DFT results

Ti3PtN in Pm-3m by OFR2 -> volume 13.4 Å³ per atom
InAl$_{4}$As$_{4}$Sb in Imm2 by HSE06 -> theoretical band gap 1.64 eV
Cu$_{2}$HgSnS$_{2}$Te$_{2}$ in Fmm2 by LAK -> theoretical band gap 0.00 eV
quaternary Heusler VFeCoSi by BEEF-vdW -> formation energy -0.46 eV per atom
MgCa$_{2}$F$_{6}$ in P-31m, uniaxial strain ε = +1.5% along [0001] by r2SCAN -> static dielectric constant 6.5
Ti$_{2}$AlC MAX phase by PBEsol -> resistivity from phonons at 300 K (in the basal plane) 8.359 μΩ cm, resistivity from phonons at 300 K (along c) 34.02 μΩ cm, electron-phonon coupling constant λ 0.151, electrons' mean free path at 300 K 15.94 nm [experiment: resistivity 22.6 μΩ cm (298 K, electrical conductivity), resistivity 39 μΩ cm (300 K)]
Ga$_{2}$AlP$_{2}$Sb in P3m1, pressure: 3 GPa by r2SCAN -> lattice constant a 3.968 Å, lattice constant c 9.748 Å, density 4.375 g/cm³, mean distance to the nearest neighbour 2.380 Å, shortest distance from Ga to its first shell of neighbours 2.331 Å, longest distance from Ga to its first shell of neighbours 2.606 Å
fluorite-type CoSi$_{2}$, uniaxial strain ε = -3% along [111] by LDA -> density of states within about 0.2 eV of the Fermi level 0.334 states/eV per atom, mean Fermi velocity 7.473 10⁵ m/s, energy relative to the unstrained cell 9.915 meV/atom, uniaxial stress, positive in tension -8.412 GPa
RhPt$_{2}$Al$_{4}$ in R-3m by PBEsol -> lowest optical phonon at the zone centre (negative if imaginary) 88.96 cm⁻¹, resistivity from phonons at 300 K (in the basal plane) 3.858 μΩ cm, resistivity from phonons at 300 K (along c) 8.357 μΩ cm, electron-phonon coupling constant λ 0.102, electrons' mean free path at 300 K 49.41 nm
Ba$_{3}$Ga$_{2}$WO$_{9}$ in P-3m1 by vdW-DF3-opt1 -> theoretical smallest direct gap 2.718 eV
Ba$_{4}$Co$_{2}$Ag$_{2}$CN in I4/mmm by r2SCAN -> formation energy -0.16 eV per atom
Cs$_{4}$Cu$_{4}$TeSe$_{3}$ in Cm by PBEsol -> transverse speed of sound in a polycrystal 1.154 km/s, elastic Debye temperature 116.1 K